Simulation summary

Task: estimate the PBE result for the (001) face of ReSTe [F-43m] (15.3 Å thick layer).
Answer: mean nearest-neighbor separation 2.484 Å, film thickness (nucleus to nucleus) 13.41 Å and shortest interatomic distance 2.284 Å

Q: What does PBE give for the (11-20) face of InAlPAs [R3m] (12.4 Å thick layer)?
A: The mean nearest-neighbor separation is 2.461 Å, the film thickness (nucleus to nucleus) is 11.32 Å and the shortest interatomic distance is 2.365 Å.

Q: What does PBEsol give for the (110) surface of W4Ag [I4/mmm] (6.8 Å film)?
A: The mean nearest-neighbor separation is 2.638 Å, the film thickness (nucleus to nucleus) is 4.899 Å and the shortest interatomic distance is 2.589 Å.

Q: What does PBEsol give for the (001) surface of PtCu2 [I4/mmm] (19.6 Å film)?
A: The mean nearest-neighbor separation is 2.526 Å, the film thickness (nucleus to nucleus) is 18.30 Å and the shortest interatomic distance is 2.469 Å.

Task: estimate the rVV10 result for an atomically thin sheet of Ge₂SSe [P2₁/m] (2-layer).
Answer: mean nearest-neighbor separation 2.508 Å, thickness t measured between outermost atomic centres 8.312 Å and average interlayer spacing 5.622 Å

Task: estimate the PBEsol result for the (11-20) surface of LaCuO3 [R-3c] (5.5 Å film).
Answer: mean nearest-neighbor separation 1.962 Å, film thickness (nucleus to nucleus) 4.719 Å and shortest interatomic distance 1.830 Å

Task: estimate the PBEsol result for the (001) surface of MgZnO2 [I41/amd] (4.3 Å film).
Answer: mean nearest-neighbor separation 2.108 Å, film thickness (nucleus to nucleus) 2.258 Å and shortest interatomic distance 2.098 Å

Task: estimate the PBE result for the (001) face of platinum [Fm-3m] (4.0 Å thick layer).
Answer: mean nearest-neighbor separation 2.740 Å, film thickness (nucleus to nucleus) 1.889 Å and shortest interatomic distance 2.740 Å

Q: What does rev-vdW-DF2 give for a sheet of NiSO [R3m] (2 layers)?
A: The mean nearest-neighbor separation is 1.940 Å, the thickness t measured between outermost atomic centres is 6.021 Å and the average interlayer spacing is 3.891 Å.

Q: What does PBE give for the (0001) face of Li-Al compound Li₃Al₂ [R-3m] (4.7 Å thick layer)?
A: The mean nearest-neighbor separation is 2.660 Å, the film thickness (nucleus to nucleus) is 4.117 Å and the shortest interatomic distance is 2.648 Å.

Task: estimate the rVV10 result for a sheet of InCr3O4Cl4 [Pmm2] (1 layer).
Answer: mean nearest-neighbor separation 2.150 Å, thickness t measured between outermost atomic centres 5.320 Å, lattice parameter a 3.907 Å and lattice parameter b 6.676 Å

Task: estimate the PBE+D3(BJ) result for a sheet of Sb4Se3Te3 [Cm] (2 layers).
Answer: mean nearest-neighbor separation 2.883 Å, thickness t measured between outermost atomic centres 17.10 Å and average interlayer spacing 9.751 Å

Q: What does PBE give for the (11-20) face of titanium tantalum carbide TiTaC₂ [R-3m] (7.8 Å thick layer)?
A: The mean nearest-neighbor separation is 2.127 Å, the film thickness (nucleus to nucleus) is 6.220 Å and the shortest interatomic distance is 2.050 Å.

Q: What does rev-vdW-DF2 give for a sheet of MnBi2Se2Te2 [R3m] (2 layers)?
A: The mean nearest-neighbor separation is 2.885 Å, the thickness t measured between outermost atomic centres is 23.80 Å and the average interlayer spacing is 13.30 Å.

Task: estimate the LDA result for the (110) face of aluminum antimonide [F-43m] (10.8 Å thick layer).
Answer: mean nearest-neighbor separation 2.631 Å, film thickness (nucleus to nucleus) 9.135 Å and shortest interatomic distance 2.611 Å

Task: estimate the PBE result for the (110) surface of WMoN [P2/m] (4.9 Å film).
Answer: mean nearest-neighbor separation 2.003 Å, film thickness (nucleus to nucleus) 3.690 Å and shortest interatomic distance 1.971 Å

Q: What does PBEsol give for the (001) face of α-cristobalite silica (5.3 Å thick layer)?
A: The mean nearest-neighbor separation is 1.572 Å, the film thickness (nucleus to nucleus) is 3.524 Å and the shortest interatomic distance is 1.528 Å.

Q: What does PBEsol give for the (100) face of zinc chloride [Pna2₁] (6.4 Å thick layer)?
A: The mean nearest-neighbor separation is 2.242 Å, the film thickness (nucleus to nucleus) is 3.972 Å and the shortest interatomic distance is 2.228 Å.

Q: What does PBEsol give for the (11-20) face of SnSi₄C₃Ge₂ [P3m1] (3.5 Å thick layer)?
A: The mean nearest-neighbor separation is 1.932 Å, the film thickness (nucleus to nucleus) is 3.046 Å and the shortest interatomic distance is 1.767 Å.

Task: estimate the PBEsol result for the (001) face of gold indium antimonide AuIn₂Sb₂ [P2/c] (8.6 Å thick layer).
Answer: mean nearest-neighbor separation 2.704 Å, film thickness (nucleus to nucleus) 7.108 Å and shortest interatomic distance 2.678 Å

Q: What does PBE give for the (001) surface of rock-salt TiN [Fm-3m] (12.7 Å film)?
A: The mean nearest-neighbor separation is 2.075 Å, the film thickness (nucleus to nucleus) is 10.72 Å and the shortest interatomic distance is 1.982 Å.

Task: estimate the PBEsol result for the (11-20) surface of HgZrS3 [R-3c] (6.6 Å film).
Answer: mean nearest-neighbor separation 2.428 Å, film thickness (nucleus to nucleus) 5.774 Å and shortest interatomic distance 2.390 Å

Task: estimate the PBEsol result for the (010) surface of TiGeSi [P21/c] (9.8 Å film).
Answer: mean nearest-neighbor separation 2.515 Å, film thickness (nucleus to nucleus) 8.818 Å and shortest interatomic distance 2.403 Å

Q: What does PBEsol give for a (110) surface slab of gallium nitride (thickness of about 10 Å, with substitution of the outermost Ga by Al)?
A: The mean nearest-neighbor separation is 1.877 Å, the thickness t measured between outermost atomic centres is 7.863 Å and the nearest-neighbour separation between a substitutional atom and the host film is 1.798 Å.

Task: estimate the PBEsol result for the (010) face of indium aluminum oxide InAlO₃ [Cc] (6.1 Å thick layer).
Answer: mean nearest-neighbor separation 1.793 Å, film thickness (nucleus to nucleus) 5.298 Å and shortest interatomic distance 1.705 Å

Task: estimate the PBE result for the (11-20) face of zinc mercury telluride ZnHgTe₂ [R3m] (4.5 Å thick layer).
Answer: mean nearest-neighbor separation 2.654 Å, film thickness (nucleus to nucleus) 2.951 Å and shortest interatomic distance 2.596 Å

Q: What does PBEsol give for the (100) surface of HfTiGeSi3 [C2] (8.6 Å film)?
A: The mean nearest-neighbor separation is 2.560 Å, the film thickness (nucleus to nucleus) is 6.457 Å and the shortest interatomic distance is 2.484 Å.

Q: What does PBEsol give for the (100) face of yttrium cobalt germanide YCo₂Ge₂ [I4/mmm] (5.9 Å thick layer)?
A: The mean nearest-neighbor separation is 2.408 Å, the film thickness (nucleus to nucleus) is 4.160 Å and the shortest interatomic distance is 2.227 Å.

Task: estimate the PBEsol result for the (110) face of yttrium scandium arsenide YScAs₂ [P4/mmm] (8.4 Å thick layer).
Answer: mean nearest-neighbor separation 2.745 Å, film thickness (nucleus to nucleus) 5.854 Å and shortest interatomic distance 2.635 Å

Q: What does r²SCAN give for the (11-20) surface of Ga2NP [R3m] (7.0 Å film)?
A: The mean nearest-neighbor separation is 2.010 Å, the film thickness (nucleus to nucleus) is 6.320 Å and the shortest interatomic distance is 1.874 Å.

Task: estimate the r²SCAN result for the (0001) face of titanium nitride Ti₃N₂ [R-3c] (4.8 Å thick layer).
Answer: mean nearest-neighbor separation 1.943 Å, film thickness (nucleus to nucleus) 4.089 Å and shortest interatomic distance 1.922 Å

Q: What does PBEsol give for a (110) surface slab of indium phosphide (thickness of about 8 Å, with substitution of the outermost In by Y)?
A: The mean nearest-neighbor separation is 2.613 Å, the thickness t measured between outermost atomic centres is 6.394 Å and the nearest-neighbour separation between a substitutional atom and the host film is 2.629 Å.